Calculated properties

Q: What does DFT (LDA) give for the (010) surface of HfIn2 (Cmmm) (20.2 Å film)?
A: The density of states within about 0.2 eV of the Fermi level is 0.418 states/eV per atom.

Task: estimate the DFT-PBEsol result for a (010)-oriented Zr2Mo3Ge4 surface (P2_1/c, #14) (10.2 Å film).
Answer: density of states within about 0.2 eV of the Fermi level 0.639 states/eV per atom

Q: What does HSE12s give for a (10-10)-oriented ScPd2Ga surface (P6_3/mmc, #194) (11.1 Å film)?
A: The density of states within about 0.2 eV of the Fermi level is 0.545 states/eV per atom.

Task: estimate the DFT-r2SCAN result for a (110)-oriented film of YNiCu (about 9 Å thick (on the ordered crystal's own axes)).
Answer: density of states within about 0.2 eV of the Fermi level 0.590 states/eV per atom

Task: estimate the DFT-PBEsol result for a (001)-oriented Sc3Te4 surface (C2/m, #12) (12.6 Å film).
Answer: density of states within about 0.2 eV of the Fermi level 0.585 states/eV per atom

Task: estimate the r2SCAN+rVV10 result for Pd3Ni3Ge2Si (P-62m, #189).
Answer: density of states within about 0.2 eV of the Fermi level 0.268 states/eV per atom

Task: estimate the DFT-PBEsol result for a (100)-oriented MnGa3 surface (P4_2/mnm, #136) (12.3 Å film).
Answer: density of states within about 0.2 eV of the Fermi level 0.533 states/eV per atom, spin polarisation near the Fermi level 31.30 % and largest spin moment on one atom 2.561 μB

Task: estimate the DFT-PBEsol result for Pt2Ag5 (C2/m).
Answer: density of states within about 0.2 eV of the Fermi level 0.331 states/eV per atom

Q: What does r2SCAN+SOC give for Ti4MoC4 (I4/m, #87)?
A: The density of states within about 0.2 eV of the Fermi level is 0.435 states/eV per atom.

Q: What does DFT-PBEsol give for the (110) surface of IrRhZnSn (F-43m) (8.8 Å film)?
A: The density of states within about 0.2 eV of the Fermi level is 0.560 states/eV per atom.

Q: What does DFT-r2SCAN give for the (10-10) surface of Sc4Zn3Si (R-3m) (6.7 Å film)?
A: The density of states within about 0.2 eV of the Fermi level is 0.792 states/eV per atom.

Q: What does optB88-vdW give for a (100)-oriented film of CaAuZn3 (about 8 Å thick) (remark: doubtful)?
A: The density of states within about 0.2 eV of the Fermi level is 0.491 states/eV per atom.